Computed values

Crystal & Space group & Method & Nearest neighbours (As–O) [Å] & Nearest neighbours (Li–O) [Å] & Nearest neighbours (Co–O) [Å] \\
\hline
monoclinic AsCoLiO₄ & P2₁/m, no. 11 & r²SCAN+U & 1.67 & 1.91 & 2.04 \\